Task: estimate the PET-MAD-S 1.6 (machine-learned potential) result for N4NbTa2Ti (R3m) (at a pressure of 4 GPa).
Answer: volume 10.3 Å³ per atom